GFN1-xTB (tight binding) predicts that PbSi<sub>3</sub>C<sub>4</sub> [P3m1, No. 156] (uniaxially strained by -0.75% along [11-20]) has an energy relative to the unstrained structure of 0.657 meV atom⁻¹ and a σ (uniaxial, tension positive) of -2.249 GPa.
PET-MAD-S 1.6 (machine-learned potential) predicts that a 2D form of NbSSe (uniaxial ΔL/L<sub>0</sub> = +0.75% along the in-plane direction orthogonal to a shortest lattice vector) has an energy relative to the unstrained structure of 0.370 meV atom⁻¹ and a uniaxial stress as force per unit width (positive for tension) of 0.450 N/m.
PBEsol predicts that the indium gallium sulfide In<sub>3</sub>GaS<sub>6</sub> [R3, No. 146] (+1.5% isotropic strain within the (0001) plane) has an energy relative to the unstrained structure of 4.248 meV atom⁻¹ and a ⟨σ<sub>∥</sub>⟩ (tension positive) of 2.319 GPa.
PET-OMAD-S (machine-learned potential) predicts that Sc4In3N7 [R-3m] (+1% biaxial strain in the (0001) plane) has an energy relative to the unstrained structure of 3.050 meV atom⁻¹ and a ⟨σ<sub>∥</sub>⟩ (tension positive) of 4.078 GPa.
GFN1-xTB (tight binding) gives AlGa<sub>4</sub>PAs<sub>4</sub> [R3m, No. 160] (-1% isotropic strain within the (0001) plane) an energy relative to the unstrained structure of 1.897 meV atom⁻¹ and a ⟨σ<sub>∥</sub>⟩ (tension positive) of -1.336 GPa.
PET-OMat-S (machine-learned potential) predicts that intermetallic NiZnSn<sub>2</sub> [P-3m1, No. 164] (-1.5% equibiaxial strain in (11-20), other strain components zero) has an energy relative to the unstrained structure of 5.102 meV atom⁻¹ and a ⟨σ<sub>∥</sub>⟩ (tension positive) of -2.861 GPa.
PBE+D3(BJ) gives wurtzite HgTe [P6<sub>3</sub>mc, No. 186] (+1.5% isotropic strain within the (11-20) plane) an energy relative to the unstrained structure of 2.489 meV atom⁻¹ and a ⟨σ<sub>∥</sub>⟩ (tension positive) of 0.852 GPa.
MACE-MPA-0 (machine-learned potential) gives the hafnium cobalt ruthenium boride Hf<sub>3</sub>CoRu<sub>2</sub>B<sub>3</sub> [Amm2, No. 38] (-1% isotropic strain within the (100) plane) an energy relative to the unstrained structure of 3.067 meV atom⁻¹ and a ⟨σ<sub>∥</sub>⟩ (tension positive) of -3.874 GPa.
PBE gives MnFe2 [P-3m1] (+1.5% biaxial strain in the (0001) plane, other dimensions held) (remark: doubtful) an energy relative to the unstrained structure of 7.773 meV atom⁻¹.
MACE-MPA-0 (machine-learned potential) gives the manganese iron telluride MnFeTe<sub>2</sub> [P-3m1, No. 164] (+1% isotropic strain within the (0001) plane) an energy relative to the unstrained structure of 1.035 meV atom⁻¹ and a ⟨σ<sub>∥</sub>⟩ (tension positive) of 0.799 GPa.
MACE-MPA-0 (machine-learned potential) predicts that the cobalt molybdenum vanadium phosphide Co<sub>2</sub>MoVP<sub>4</sub> [P-6m2, No. 187] (uniaxially strained by +3% along [0001]) has an energy relative to the unstrained structure of 8.973 meV atom⁻¹ and a σ (uniaxial, tension positive) of 7.463 GPa.
SevenNet-0 (machine-learned potential) predicts that intermetallic Co<sub>2</sub>Ni<sub>3</sub>Cu<sub>3</sub> [P4mm, No. 99] (+2% equibiaxial strain in (110), other strain components zero) has an energy relative to the unstrained structure of 9.546 meV atom⁻¹ and a ⟨σ<sub>∥</sub>⟩ (tension positive) of 6.444 GPa.
SevenNet-0 (machine-learned potential) gives the lead hafnium tin oxide Pb<sub>2</sub>HfSnO<sub>6</sub> [P4/m, No. 83] (-1.5% isotropic strain within the (001) plane) an energy relative to the unstrained structure of 5.149 meV atom⁻¹ and a ⟨σ<sub>∥</sub>⟩ (tension positive) of -3.925 GPa.
MACE-MPA-0 (machine-learned potential) predicts that Li<sub>6</sub>O<sub>2</sub>ClBr [P4/mmm, No. 123] (+2% isotropic strain within the (001) plane) has an energy relative to the unstrained structure of 3.206 meV atom⁻¹ and a ⟨σ<sub>∥</sub>⟩ (tension positive) of 1.987 GPa.
r2SCAN gives Cu3N [Pm-3m] (-3.6% uniaxial strain along [001]) an energy relative to the unstrained structure of 16.18 meV atom⁻¹ and a σ (uniaxial, tension positive) of -10.85 GPa.
PET-OMat-S (machine-learned potential) predicts that the scandium indium boride ScIn<sub>3</sub>B<sub>3</sub> [R3m, No. 160] (+4.5% isotropic strain within the (0001) plane) has an energy relative to the unstrained structure of 32.15 meV atom⁻¹ and a ⟨σ<sub>∥</sub>⟩ (tension positive) of 4.102 GPa.
PBE predicts that the rubidium nickel telluride Rb<sub>2</sub>NiTe<sub>2</sub> [Immm, No. 71] (shear strain of +1.5% between the [100] and [010] directions) has an energy relative to the unstrained structure of 0.328 meV atom⁻¹ and a shear stress σ<sub>s</sub> of 0.201 GPa.
PBEsol predicts that ZrHfO4 [P21/c] (-1.5% uniaxial strain along [001]) has an energy relative to the unstrained structure of 1.540 meV atom⁻¹ and a σ (uniaxial, tension positive) of -2.513 GPa.
PBEsol predicts that the lanthanum gold gallium antimonide La<sub>2</sub>Au<sub>4</sub>GaSb [R-3m, No. 166] (-2.4% isotropic strain within the (10-10) plane) has an energy relative to the unstrained structure of 3.329 meV atom⁻¹ and a ⟨σ<sub>∥</sub>⟩ (tension positive) of -0.973 GPa.
r2SCAN predicts that anhydrite II (CaSO<sub>4</sub>) (uniaxially strained by -0.8% along [100]) has an energy relative to the unstrained structure of 0.505 meV atom⁻¹ and a σ (uniaxial, tension positive) of -1.133 GPa.
EAM (force field) gives intermetallic Fe<sub>2</sub>PtNi<sub>9</sub> [P4/mmm, No. 123] (uniaxially strained by +2% along [100]) an energy relative to the unstrained structure of 1.532 meV atom⁻¹ and a σ (uniaxial, tension positive) of 2.270 GPa.
GFN1-xTB (tight binding) predicts that InGaAl2P4 [R3m] (-2% biaxial strain in the (0001) plane) has an energy relative to the unstrained structure of 8.553 meV atom⁻¹ and a ⟨σ<sub>∥</sub>⟩ (tension positive) of -3.103 GPa.
SevenNet-0 (machine-learned potential) predicts that Sn<sub>3</sub>GeSi<sub>2</sub>N<sub>8</sub> [Pm, No. 6] (uniaxially strained by -2% along [001]) has an energy relative to the unstrained structure of 2.042 meV atom⁻¹ and a σ (uniaxial, tension positive) of -2.304 GPa.
PBE predicts that a sheet of GeBiSbTe4 (+1% biaxial strain in its plane) has an energy relative to the unstrained structure of 1.442 meV atom⁻¹ and an average in-plane stress σ<sub>2D</sub> (+ tensile, − compressive) of 0.978 N/m.